Simulation summary

α-AlF3 (#167) | DFT-HSE06 | computed band gap: 10.52 eV [measured: band gap 11.0 eV (approximate value)]
Sc2Se2S (C2/m) | DFT-HSE06 | computed band gap: 1.53 eV
SnNa2RbF8 (#10) | DFT-HSE06 | computed band gap: 4.55 eV
PdC10N2H10I2 (#12) | DFT-HSE06 | computed band gap: 2.85 eV
CdCON2H4Cl2 (#2) | GW (G0W0@r²SCAN) | computed band gap: 6.55 eV
Pa2CaF11 (#72) | DFT-HSE06 | computed band gap: 0.15 eV
Ni2CaGeSi (#107) | DFT-HSE06 | computed band gap: 0.00 eV
Sr2SbAs2 (#127) | r²SCAN+rVV10 | computed band gap: 0.00 eV
InCsBr3 (#2) | r²SCAN+rVV10 | computed band gap: 3.14 eV
Np5CeS6 (#12) | DFT-HSE06 | computed band gap: 0.00 eV
W2CuLi2O8 (#2) | DFT-HSE06 | computed band gap: 3.71 eV
NbFr2Cl6 (#225) | DFT-HSE06 | computed band gap: 1.65 eV
PbKIF2 (#63) | DFT-r2SCAN | computed band gap: 3.65 eV
RbNaLaBr5 (C2/c) | DFT-HSE06 | computed band gap: 5.28 eV
TcRb3H8 (#121) | DFT-HSE06 | computed band gap: 3.49 eV
CoZnGeO4 (#91) | r²SCAN+U | computed band gap: 2.42 eV